Au2SiO3 [P2_12_12_1] | r²SCAN | formation energy: -1.34 eV per atom
Mg7Si8O24 [C2/m] | r²SCAN | formation energy: -2.94 eV per atom
MoLu2O6 [C2/c] | r²SCAN | formation energy: -3.16 eV per atom
Ir3Ru2 [C2/c] | r²SCAN | formation energy: -0.03 eV per atom
Hf8AuMg15O32 [P1] | r²SCAN | formation energy: -3.11 eV per atom
pyrochlore Zr2Pr2O7 | r²SCAN | formation energy: -3.75 eV per atom
NbS [Fm-3m], nonmagnetic calculation | r²SCAN | formation energy: -0.60 eV per atom
N8H32TiTe3Br24 [Pm-3m] | HSE06+D3 | formation energy: -0.62 eV per atom
ThB12 [Fm-3m] | r²SCAN | formation energy: -0.26 eV per atom
CuBa [R-3m] | rev-vdW-DF2 | formation energy: -0.10 eV per atom
NaLaScSbO6 [Pc] | HSE06 | formation energy: -2.67 eV per atom
Au2NaSi [Pnma] | r²SCAN | formation energy: -0.28 eV per atom
K2SiAs2 [Ibam] | r²SCAN | formation energy: -0.59 eV per atom
NbHfC2 [R-3m] | r²SCAN | formation energy: -0.88 eV per atom
Zr8C3N4 [I4/mmm] | r²SCAN | formation energy: -1.51 eV per atom
perovskite ScYO3 | r2SCAN0 | formation energy: -3.92 eV per atom
Ta2ZnO6 [Imm2] | HSE06 | formation energy: -2.60 eV per atom
La5BaSe8 [I-4] | r2SCAN+rVV10 | formation energy: -2.35 eV per atom
bridgmanite (MgSiO3) | r²SCAN | formation energy: -2.87 eV per atom [lab value: formation enthalpy = -1445.1 kJ/mol, or -2.9955 eV/atom (perovskite (orthorhombic), 298 K)]
HgCdPCl [Pmma] | r2SCAN+rVV10 | formation energy: -0.55 eV per atom
Bi2Pb5S8 [C2/m] | r²SCAN | formation energy: -0.58 eV per atom
In16O24F [R-3], nonmagnetic calculation | r2SCAN+rVV10 | formation energy: -1.86 eV per atom
BeCaSe2 [I-42d] | HSE06 | formation energy: -1.39 eV per atom
RhCd7Hg8Te8Se8 [P1] | r2SCAN+rVV10 | formation energy: -0.33 eV per atom